{"formula": "Co2MnGa", "sg": "P4/mmm", "xc": "r2SCAN", "permittivity at 633 nm (ε1)": 6.9, "permittivity at 633 nm (ε2)": 19}
{"formula": "Ba7Bi3O2", "sg": "I4/mmm", "xc": "r2SCAN+rVV10", "reflectance (450 nm) [%]": 33, "reflectance (550 nm) [%]": 34, "reflectance (633 nm) [%]": 30, "reflectance (650 nm) [%]": 30}
{"formula": "SrIn2Ga", "sg": "P4/nmm", "xc": "r2SCAN", "electrons per atom (filled shells, In 5s)": 1.3, "band centre from the Fermi level (filled shells, In 5s) [eV]": -5.30, "electrons per atom (filled shells, In 5p)": 2.1, "band centre from the Fermi level (filled shells, In 5p) [eV]": -2.84, "electrons per atom (filled shells, Ga 4s)": 1.2, "band centre from the Fermi level (filled shells, Ga 4s) [eV]": -6.44}
{"formula": "NiHfON", "sg": "P21/m", "xc": "r2SCAN", "states at the Fermi level [per eV per atom]": 0.25}